Computed values

r2SCANh gives Y₃Ge₆N₁₁ (space group P4bm, tetragonal) an electronic permittivity of 5.06, a lowest optical vibration at Γ of -144 cm⁻¹ and a highest vibration at Γ, with the longitudinal shift of 1069 cm⁻¹.
anisotropic Eliashberg theory in r2SCAN predicts that MnGaSi (space group I4/mmm, tetragonal) has a superconducting temperature by anisotropic Eliashberg theory in r2SCAN, with any correction for spin-orbit coupling of 0.2 K.
r2SCAN gives the (312) surface of Li2MgGa (space group P4/nmm) a surface energy of 0.89 J/m².
HSE06 predicts that MgAs2O6 (space group P42/mnm) has a formation energy of -1.53 eV per atom.
r2SCAN gives ScO (space group Pmmn, orthorhombic) a resistivity at 300 K of a square wire 8 nm wide in r2SCAN, with any correction for spin-orbit coupling of 48.7 μΩ cm, a Drude lifetime of the electrons at 300 K in r2SCAN, with any correction for spin-orbit coupling of 22.5 fs, a phonon-limited resistivity at 77 K by Ziman's formula in r2SCAN, with any correction for spin-orbit coupling of 2.90 μΩ cm, a plasma energy in r2SCAN, with any correction for spin-orbit coupling of 2.30 eV, a rise of the phonon-limited resistivity with temperature at 300 K in r2SCAN, with any correction for spin-orbit coupling of 0.442 % per K and a ratio of the highest to the lowest resistivity by direction in r2SCAN, with any correction for spin-orbit coupling of 3.83.
r2SCAN predicts that Zn(OH)2·H2O (space group R3) has a theoretical band gap of 4.08 eV.
Boltzmann equation in r2SCAN gives MgCo2O4 (space group R3m) a share of the lattice thermal conductivity that is tunnelling between modes at 300 K by the Boltzmann equation in r2SCAN of 0.94 % and a mean width of the phonons, as a share of their frequency, at 300 K by the Boltzmann equation in r2SCAN of 0.57 %.
r2SCAN+rVV10 predicts that LiBiTe₂ (space group Fd3̄m, cubic) has a shear modulus of 21 GPa and a Young's modulus of 52 GPa.
r2SCAN gives a (033̄1)-oriented surface of MgPtTeO₆ (space group P321, trigonal) (remark: may be polar) a surface energy of 1.60 J/m².
perturbation theory (r2SCAN) gives ordered SnTe₀.₂S₀.₈ (space group Cmc2₁, orthorhombic) (temperature: 600, bands: hse06, carriers: holes, doping: 19) an electronic permittivity, as AMSET was given it of 13.1.
r2SCAN gives BiO2 (space group P42/mnm) a net magnetic moment of 0.00 μB per atom.
r2SCAN gives RhPdBeAl5 (space group P-6m2) a bulk modulus of 142 GPa.